Calculated properties

Within HISS, an O vacancy near the interface of amorphous SiO2 on β-Ga2O3(-201) (0.4 Å into the amorphous SiO2 from interface 2, at a site bonded to 2 Ga + 1 Si) (remark: one site in one model; shallow levels aren't counted) is found to have a stable charge with the Fermi level at the VBM of β-Ga2O3 of 2 e and a stable charge with the Fermi level at the CBM of β-Ga2O3 of 0.00 e.